Crystal, Case, Theory, Remark, Result
metathesis reaction Ti(CH₃)Cl₃ + SiH₂Cl₂ → TiHCl₃ + SiHCl₂CH₃ in the gas phase, -, ωB97M-V//ωB97X-D3(BJ), not checked against measurements, ΔH‡(298 K) relative to separated reactants on the singlet surface 111.8 kJ mol⁻¹
gas-phase abstraction Rh(Me-amd)(CO)₂ + Cl → Rh(CH₃NC(CH₃)NCH₂)(CO)₂ + HCl, "Me-amd: N,N'-dimethylacetamidinate", ωB97M-V//ωB97X-D3(BJ), this method missed its lab check on activation energies, "Δ‡H at 298 K (doublet PES, referenced to separated reactants) -58.4 kJ mol⁻¹"
gas-phase proton-transfer reaction WBr₃Cl₂ + HCl → WBr₂Cl₃ + HBr, -, ωB97M-V//ωB97X-D3(BJ), this method missed its lab check on activation energies; strong spin-orbit coupling is left out, "Δ‡H at 298 K (doublet PES, referenced to separated reactants) 12.1 kJ mol⁻¹"
gas-phase reaction CH2CCHNH2 → CHCCHNH + H2, -, RPBE//PBE0-D3(BJ), the same calculation in ωB97M-V missed its lab check on main-group barriers, Eyring activation enthalpy at 298 K (single step) 269.5 kJ mol⁻¹
gas-phase abstraction Pt(MeCp)(CH3)3 + O → Pt(cyclo[C(CH2)CHCHCHCH])(CH3)3 + OH, -, r2SCAN-D4//ωB97X-D3(BJ), the same calculation in ωB97M-V missed its lab check on activation energies, ΔH‡(298 K) relative to separated reactants on the triplet surface -40.5 kJ mol⁻¹
the gas-phase abstraction SiH3N(CH3)2 + CF3 → SiH3N(CH2)(CH3) + CHF3, -, CCSD(T)//ωB97X-D3(BJ), the same calculation in ωB97M-V missed its lab check on activation energies, "Δ‡H at 298 K (doublet PES, referenced to separated reactants) 21.1 kJ mol⁻¹"
gas-phase oxidative addition Pt(CH3)2(cod) + H2S → PtH(CH3)2(cod)(SH), "cod: 1,5-cyclooctadiene", r2SCAN-D4//ωB97X-D3(BJ), "the same calculation in ωB97M-V missed its lab check on activation energies; part of the path wasn't followed, so the barrier may be higher", ΔH‡(298 K) relative to separated reactants on the singlet surface 81.0 kJ mol⁻¹
gas-phase protolysis MgCp2 + HI → MgCpI + CpH, -, ωB97M-V//ωB97X-D3(BJ), this method missed its lab check on activation energies, ΔH‡(298 K) relative to separated reactants on the singlet surface 35.1 kJ mol⁻¹